Calculated properties

formula  case  theory  remark  result
aqueous cleavage of the Si-O bond of Si(OH)3-OSiH3 (a cluster model of SiO2) by water (helped by acetic acid)  3 additional explicit H₂O, etchant at 1 mol L⁻¹, alternative pathway (associative) rather than the lowest found  LC-ωPBE-D3(BJ)/SMD//B3LYP-D4  this method missed its lab check  Gibbs energy of activation at 25 °C taken as the largest increase from the reactants or any preceding minimum 77.9 kJ/mol
N on O's site in amorphous In2O3  at an O site originally bonded to In at 2.09 Å, In at 2.10 Å, In at 2.17 Å, Fermi level at the conduction band minimum, against ½N2 and ½O2  r2SCAN  a learned potential made the glass; not checked against measurements, and a related check on crystals missed; one site in one model  E_f (q = +1) 5.36 eV
amorphous InGaZnO₄ with a surface OH density of 6.9 nm⁻²  surface O atom (bonded to H and In, and to Al of the adsorbate; donating an H bond to O; 0.2 Å above the adsorbate-free surface's top heavy atom) beside reacted AlMe3 (split into C2H6Al (on O) and CH3 (on Ga)), surface coverage 0.86 nm⁻²  PBEsol ΔSCF on r2SCAN+rVV10 geometries  its lab check passed, but had no case like this; one small patch, and a learned potential made the glass; the surface is metastable, as it has a lower form; other products may be lower  O 1s binding energy (referenced to the vacuum level of the adsorbate-free surface, calibrated to one measured line) 536.88 eV; O 1s CLS relative to the substrate component 2.24 eV
gaseous In(OMe)3  name: trimethoxoindium  CCSD(T)//ωB97X-D3(BJ)  not checked against measurements  vertical ionization energy 10.06 eV; adiabatic ionization energy (AIE) 9.09 eV; electron affinity (vertical) 0.32 eV; EA_adiab 1.50 eV; E(neutral) − E(anion) at the anion's equilibrium geometry 2.64 eV
bcc tungsten (110) junction containing 12.3 carbon atoms per square nanometre at the interface  listed in order from bottom to top, close-packed rows aligned in plane  r2SCAN + Landauer transport  this method missed its lab check on sharp joins of pure metals; an idealized interface  areal resistance 1.33 fΩ m²; 1 − T̄ (T̄ = mean electron transmission probability) 51.6 %; area-normalized Landauer conductance 0.3872 ×10¹⁵ S/m²
isolated neutral Ga–Re atom pair  most stable electronic state found, E = 0 for the dissociated atoms  scalar-relativistic LDA  not checked against measurements  energy relative to the separated atoms at R = 0.8 Å 453.9 eV; energy relative to the separated atoms at R = 0.9 Å 272.7 eV
methylated amorphous SiO2 (a model of SiOCH), with 2.8 Si-CH3 and 1.4 OH per nm²  tris(dimethylamino)(methyl)silane adsorbed, 1.45 nm² cell  r2SCAN+rVV10  not checked against measurements; one patch of a glass that a learned potential made; the slab may have a lower form  energy of molecular adsorption, with negative values meaning bound -0.90 eV
Si(111) surface with Br termination  reaction H2(g) + Br* → H* + HBr(g) (exchange with a surface group; the two bonds swap partners) at a surface Si atom, surface cell area 1.15 nm²  HSE06-D3(BJ)//r2SCAN+rVV10  not checked against measurements; a higher saddle may lie on the way  activation energy with respect to the adsorbed reactant 1.47 eV; apparent activation energy (TS relative to the separated reactants) 2.24 eV; reverse activation energy from the adsorbed products 1.76 eV; overall activation energy, largest rise from any state to a later one, with desorption included 2.24 eV